When the H$_{i}$–Zn$_{Al}$ center in wurtzite AlN in P6$_3$mc, hexagonal (charge +1, spin 1/2, about Cs symmetry, nucleus: Al with 4 N at 1.86 to 1.94 Å, 1.94 Å from the atom with the most spin) is calculated with PBEsol on HSE06 geometries, the ²⁷Al nuclear quadrupole coupling constant (NQCC) is 6.31 MHz and the site spin magnetisation (Voronoi-cell integration) is 0.002 electrons. We ran r2SCAN on HSE06 geometries on the Si$_{Al}$–Mg$_{Al}$ center in theta-Al$_2$O$_3$ in C2/m, monoclinic (charge -1, spin 1/2, on the Al site with 4 O at a mean 1.77 Å and the Al site with 6 O at a mean 1.93 Å, about C1 symmetry, nucleus: Al with 6 O at 1.82 to 2.05 Å, 3.31 Å from the atom with the most spin) (remark: this charge is never the stable one) and found that its ²⁷Al nuclear quadrupole coupling constant (NQCC) is 2.37 MHz and its site spin magnetisation (Voronoi-cell integration) is 0.017 electrons.